DFT results

formula, space group, case, functional, remark, result, expt.
Cr2Rh3Zn, P4/mmm, "(101) surface, 8.5 Å film", HSE12s, -, computed electronic band gap 0.0 eV, -
triclinic Zn6SiGe2O12, P1, -, r2SCAN+D3(BJ), -, volume per atom 13 A^3/atom, -
tetragonal Ti2GeO6, P4_2/mnm, "(001) face, film thickness 17.6 Å", DFT (PBEsol), -, electron affinity 4.6 eV, -
Ti2Pd9Ge, P4/mmm, "Au substituting for Pd (site 3 of 4), 1 in 36", HISS, -, N(E) within ~0.4 eV of E_F 0.228 states/eV per atom, -
HgZn2S2Te, Imm2, -, Stillinger-Weber (force field), -, G_Hill 27.20 GPa; E_VRH 73.14 GPa; ν_H 0.345; longitudinal wave velocity of the polycrystalline aggregate 4.374 km s⁻¹; S-wave velocity of the polycrystalline material 2.130 km s⁻¹; θ_D from the mean sound velocity 246.5 K, -
rhombohedral K4ZnSb2, R-3m, -, DFT (PBEsol), -, electron band mass 0.23 mₑ, -
monoclinic alumina (Al2O3), C2/c, "(110) face, film thickness 9.3 Å", sX-LDA, doubtful: it includes the strain energy of another functional's geometry, surface energy 1.5 J/m2, Al2O3 (phase not stated): mean surface energy 0.905 J/m² (face)
Sn2CN2O, Pccn, "Ge substituting for N, 1 in 16", DFT (r2SCAN), -, cell spin magnetic moment 1 Bohr magnetons; highest spin magnetic moment among all atomic sites 0.098 Bohr magnetons, -
RuSn3Pb5, Amm2, -, MACE-MPA-0 (machine-learned potential), -, formation energy per atom 0.1 eV per atom, -
hexagonal Hf5Si4, P6_3/mcm, -, rev-vdW-DF2, -, N(E) within ~0.4 eV of E_F 0.444 states/eV per atom, -
tetragonal MgIrZn2, I-4m2, -, DFT (r2SCAN), -, volume per atom 14 A^3/atom, -
2H-VSe2, P63/mmc, "sheet, 3 layers", DFT (LDA), doubtful: the smearing may have much effect on the result, magnetization M 0.2 μB/atom, -
tetragonal CaPd2GaGe, P4/nmm, "(100) face, film thickness 6.2 Å", r2SCAN+rVV10+SOC, -, N(E) within ~0.2 eV of E_F 0.648 states/eV per atom, -
triclinic ordered Cu2CdSiTe2.5S1.5, P1, -, DFT (r2SCAN), -, volume per atom 24 A^3/atom, -
tetragonal MoIr2Co, I4/mmm, "(100) face, film thickness 3.8 Å", vdW-DF-cx, doubtful: it includes the strain energy of another functional's geometry, surface energy 3.7 J/m2, -
orthorhombic Sc3Rh, Pnma, "(010) face, film thickness 12.6 Å", r2SCAN+SOC, -, N(E) within ~0.2 eV of E_F 1.188 states/eV per atom, -